DFT results

formula & space group & system & expt. & theory & remark & result \\
\hline
BaMgCdBiSb & P2/m & - & - & DFT-r2SCAN & - & net spin moment 0.0 μB/atom \\
NiCo₂As₂O₈ & C2/m, monoclinic & - & - & r²SCAN+U & - & rigidity modulus 67 GPa; elastic modulus 176 GPa \\
Lu2IBr5 & F222 & - & - & r²SCAN, Reuss's bound at 300 K & - & BR (300 K, r2SCAN) 6.7 GPa \\
LaCd9Zn2 & I41/amd & - & - & DFT-r2SCAN & - & lowest optical phonon frequency 27 1/cm; highest Γ-point phonon frequency without LO–TO splitting 171 1/cm; frequency ω for in-phase motion of lanthanum and its periodic copies 76 1/cm \\
BiDyPrO₄Cl & P4mm, tetragonal & - & - & DFT-HSE06 & - & formation enthalpy -2.7 eV atom⁻¹ \\
half-Heusler SnCoTa & - & (111) surface, no spin & - & DFT-r2SCAN & may be polar & surface energy γ 2.3 J m-2 \\
niobium germanide Nb₂Ge & I4/mcm, tetragonal & - & Nb2Ge (phase not stated): superconducting temperature 1.9 K & anisotropic Eliashberg theory in PBEsol & - & Tc obtained by solving the anisotropic Eliashberg equations 4.6 K \\
Ho2Al & Pnma & - & - & r²SCAN, from the Fermi surface & - & direction-averaged plasma frequency 2.52 eV \\
Lu2Be2CoGaO8 & P21/c & - & - & DFT-HSE06 & - & computed min. direct gap 4.65 eV; computed E_gap with SO coupling 4.41 eV \\
palladium tin oxide Pd₃SnO₈ & P2, monoclinic & - & - & DFT-r2SCAN & - & r2SCAN-BTE κl ∥ a at 300 K 24.26 W m⁻¹ K⁻¹; κph(300 K) parallel to b from the Peierls–Boltzmann equation at the r²SCAN level 26.13 W m⁻¹ K⁻¹; κL along c at 300 K (r2SCAN-BTE) 29.36 W m⁻¹ K⁻¹; mean free path above which phonons carry half of the heat at 300 K (Boltzmann transport, r²SCAN) 149.9 nm; κL (avg., isotopically pure, 300 K, r2SCAN-BTE) 27.29 W m⁻¹ K⁻¹; four-phonon scattering fraction for heat-carrying modes at 300 K from the Boltzmann transport equation with r2SCAN 2.8 % \\
lithium copper vanadium sulfide Li₂CuVS₄ & Pma2, orthorhombic & - & - & DFT-r2SCAN & - & rigidity modulus 10 GPa; elastic modulus 24 GPa \\
rhodium tungsten oxide Rh₂WO₆ & P321, trigonal & - & - & r²SCAN+U & - & volume per atom 11 Å3/atom \\
aluminum zirconium sulfide AlZr₂S₄ & Fd3̄m, cubic & - & - & DFT-r2SCAN & - & net spin moment 0.0 μB/atom \\
SrCsAsSe₄ & Pnma, orthorhombic & - & - & r²SCAN+rVV10 & - & formation enthalpy -1.1 eV atom⁻¹ \\
intermetallic ScAg₄ & I4/m, tetragonal & - & - & r²SCAN, quasi-harmonic to first order & - & mean linear thermal expansion coefficient at 300 K from r2SCAN 16.7 ppm/°C; average linear thermal expansion coefficient from 300 to 1000 K calculated with r2SCAN 17.2 ppm/°C; r2SCAN-calculated mean Grüneisen constant at 300 K 2.21; (∂P/∂T)_V at 300 K (r2SCAN) 5.02 MPa/K \\
MgSc₄B₄ON₂ & P3m1, trigonal & - & - & DFT-r2SCAN & - & rigidity modulus 135 GPa; elastic modulus 327 GPa \\